First-principles data

Task: estimate the HSE result for a W_Zr center in HZO (space group P21, no. 4) (an ordered alloy) (remark: a further charge may be stable).
Answer: most positive stable charge 2 e

Task: estimate the HSE result for La on Al's site in α-AlF3 (space group R-3c) (remark: a further charge may be stable; the carriers may be the host's own; a charge may not be stable).
Answer: most positive stable charge 2 e